First-principles data

| compound | symmetry | case | method | Cauchy shear stress at 1.4% shear strain [GPa] | Cauchy shear stress at 3.5% shear strain [GPa] | Cauchy shear stress at 7% shear strain [GPa] | Cauchy shear stress at 10.5% shear strain [GPa] | Cauchy shear stress at 14% shear strain [GPa] | Cauchy shear stress at 17.5% shear strain [GPa] |
|---|---|---|---|---|---|---|---|---|---|
| silicon nitride | P6_3/m, No. 176 | β-Si3N4 structure, (11-20)[0001] shear, other stress components relaxed | RPBE | 1.40 | 3.50 | 6.91 | 10.2 | 13.2 | 15.9 |